Calculated properties

compound  space group  method  result  measured
triclinic Rh$_{2}$BaGe$_{2}$As$_{4}$  P1, triclinic  r²SCAN  ρ 6.58 g/cm3; decomposition energy (negative if stable) 121 meV/atom; cohesive energy per atom 4.11 eV per atom; total DOS at the Fermi energy 0.17 per eV per atom  -
Bi2O3  P-3m1  r²SCAN  ρ 10.10 g/cm3; decomposition energy (negative if stable) 104 meV/atom; cohesive energy per atom 3.80 eV per atom  Bi2O3 (P21/c): cohesive energy 3.61 eV per atom (heats of formation); Bi2O3 (α, P21/c): density 9.2 g/cm³ (directly measured density)